compound  case  theory  remark  result
In-Ga-Zn oxide (amorphous, 3:1:1 metal atomic ratio)  O atom (neighbours Ga at 1.91 Å (which has 3 O), Zn at 1.95 Å (4 O), In at 2.16 Å (6 O); 2.86 Å from the defect) at an O vacancy with one H 2.2 Å away (charge 0; as H on metal; the missing O was bonded to 2 In and 1 Ga; the metals nearest to the vacant site are In at 1.7 Å, Ga at 1.9 Å, In at 2.9 Å, Zn at 3.2 Å and In at 3.4 Å)  HSE06 on r²SCAN geometries  a learned potential made the glass; it may ionize in a larger cell; this form is never the stable one in HSE06  net s spin on the atom (in its PAW sphere) 0.012 electrons; net p spin on the atom (in its PAW sphere) 0.075 electrons
a Ga dangling bond (backed by three N) near the interface of SiO2 on the polar faces of GaN  0.7 Å into the GaN from interface 1, the Ga face, (0001), of GaN against SiO2, total charge 0, reaction: among the atoms of Ga-F + H2O, a step that breaks Ga-O, Ga-F and O-H and forms Ga-O, Ga-O and F-H  r²SCAN+rVV10  one path at one site in one model; an end point may not be fully relaxed; may include a change elsewhere in the stack; the path dips below its end; not checked against measurements  reaction energy (final less initial state) 1.33 eV
In-Ga-Zn oxide (amorphous, 10:1:1 metal atomic ratio)  In atom (with a share of the trapped electrons; neighbours O at 2.09, 2.21, 2.32 and 2.38 Å; nearest metal In at 3.03 Å; 2.85 Å from the defect) at interstitial H (charge -1; as a hydroxyl; nearest metals Zn at 2.5 Å, In at 2.6 Å, In at 2.8 Å, In at 2.9 Å and In at 3.3 Å)  HSE06 ΔSCF on r²SCAN geometries  not checked against measurements; a learned potential made the glass; it may ionize in a larger cell; metals trap two of the electrons, and in HSE06 such forms are almost never as stable as charge +1; without the cell's charged background, about 0.2 eV higher per unit of positive charge  core-level In 3d binding-energy shift (relative to its element's mean in the defect-free film) -0.55 eV
gaseous GaMe2(CH2SiMe3)  name: dimethyl(trimethylsilylmethyl)gallium  binary-encounter-Bethe (BEB) theory on G0W0 levels//ωB97X-D3(BJ)  not checked against measurements  electron-impact ionization rate coefficient (Maxwellian electrons, kT = 2 eV) 6.4e-16 m³/s; electron-impact ionization rate coefficient (Maxwellian electrons, kT = 3 eV) 5.4e-15 m³/s; electron-impact ionization rate coefficient (Maxwellian electrons, kT = 5 eV) 3.6e-14 m³/s; electron-impact ionization rate coefficient (Maxwellian electrons, kT = 10 eV) 1.9e-13 m³/s
In-Ga-Zn oxide (amorphous, 1:4:1 metal atomic ratio)  O atom (bonded to 3 Ga; 2.77 Å from the defect) at an O vacancy holding one H (charge -1; as H on metal; the missing O was bonded to 1 In, 1 Ga and 1 Zn; nearest metals Ga at 1.7 Å, In at 2.0 Å, Zn at 2.2 Å, Ga at 3.2 Å and Ga at 3.7 Å)  LAK on r²SCAN geometries  such values missed their lab check; a learned potential made the glass; metals trap two of the electrons, and in HSE06 such forms are almost never as stable as charge +1  quadrupole coupling C_Q of ¹⁷O 5.36 MHz
TiN(111), with a full layer of NH in the places of the next N  reaction N-H* + AlMe3 → N-AlMe2* + CH4 (first ligand exchange), 0.93 nm² cell  rev-vdW-DF2//r²SCAN+rVV10  not checked against measurements  adsorption energy before reaction (negative if bound) -0.80 eV; reaction energy (from the separated reactants to the separated products) -1.78 eV; reaction energy (from the separated reactants to the adsorbed products, before desorption) -1.94 eV; desorption energy of the gaseous product 0.16 eV
the aqueous cleavage of the Si-C bond of SiF3-C(SiH3)3 (a cluster model of SiC or SiCO) by F⁻  3 further explicit waters, etchant at 1 mol/L, associative path  ωB97M-V/C-PCM//B3LYP-D4  this method missed its lab check  Gibbs energy of the reactant complex relative to the separated reactants (25 °C) 46.0 kJ/mol; Gibbs energy of the first intermediate relative to the separated reactants (adduct, 25 °C) -22.7 kJ/mol; Gibbs energy of the second transition state relative to the separated reactants (Si-O forms, 25 °C) -8.8 kJ/mol; Gibbs energy of the second intermediate relative to the separated reactants (adduct, 25 °C) -15.4 kJ/mol; Gibbs energy of the third intermediate relative to the separated reactants (with the bond broken and a new group on the center, 25 °C) 57.1 kJ/mol; Gibbs energy of the fourth transition state relative to the separated reactants (3 H transfers, 25 °C) 61.9 kJ/mol
Sr-Zr co-doped wurtzite GaN with 8.33% Sr and 8.33% Zr on the cation sites  stress-free, one quasi-random Ga40Sr4Zr4N48 cell  PBEsol  the same calculation in r2SCAN+rVV10 missed its lab check  optical permittivity perpendicular to c 6.42; optical permittivity along c 6.64
(0001) GaN capped with Al2SiO5  Ga dangling bond (backed by three N) with added Cl (charge 0; 0.1 Å into the GaN from the interface at the Ga face (0001) of GaN; nearest its centre are Cl at 1.1 Å, Ga at 1.1 Å and N at 2.2 Å) in a stack  PBEsol on HSE06 geometries  atoms' shifts narrowly missed their lab check; one small model of the interface; includes a wider rearrangement of the stack  initial-state O 1s binding-energy shift caused by the defect (one atom 3.6 Å from the defect's centre) 0.76 eV; initial-state O 1s binding-energy shift caused by the defect (one atom 3.7 Å from the defect's centre) 1.82 eV; initial-state Ga 2p binding-energy shift caused by the defect (one atom 3.8 Å from the defect's centre) 0.07 eV; initial-state Ga 2p binding-energy shift caused by the defect (one atom 4.0 Å from the defect's centre) 0.16 eV; initial-state N 1s binding-energy shift caused by the defect (one atom 4.1 Å from the defect's centre) 0.14 eV; initial-state Ga 2p binding-energy shift caused by the defect (one atom 4.1 Å from the defect's centre) 0.19 eV
non-crystalline In-Zn oxide of metal composition In:Zn = 1:2  Zn atom (neighbours O at 1.99, 2.08, 2.11 and 2.20 Å; H at 1.62 Å; nearest metal Zn at 3.05 Å; 1.62 Å from the defect) at an O vacancy holding two H (charge 0; as two H on metals; the missing O was bonded to 1 In and 3 Zn; nearest metals Zn at 1.8 Å, In at 1.8 Å, Zn at 2.2 Å, Zn at 2.7 Å and In at 3.2 Å)  LAK on r²SCAN geometries  such values missed their lab check; a learned potential made the glass  quadrupole coupling C_Q of ⁶⁷Zn -23.0 MHz; field-gradient asymmetry η 0.75
atomic H adsorbed on Al-terminated γ-TiAl(110) precovered with 8.8 Cl per nm²  1.37 nm² cell  rev-vdW-DF2  the surface itself rearranges; the layer rearranges into a lower form than its reference; an adsorbed state may be short-lived; the layer has a lower arrangement that the search missed; the search may have missed a lower arrangement of the layer; may include a further rebuilding of the surface; the layer is metastable  net Bader charge on the adsorbate -0.72 e; work function change on adsorption 0.25 eV; highest harmonic wavenumber of the adsorbate 1216 cm-1
α-quartz SiO2(10-10) with 7.6 vicinal silanols per nm²  etch step (*O)3Si(OH) + HF(g) → (*O)2SiF(OH) + *OH (HF breaking the Si-O back bond, with a neighbouring group of the surface as the proton's relay), 1.31 nm² cell  r²SCAN+rVV10  -  length of the new Si-F bond in the product 1.57 Å; length of the new O-H bond in the product (shorter of two) 0.96 Å; length of the new O-H bond in the product (longer of two) 0.97 Å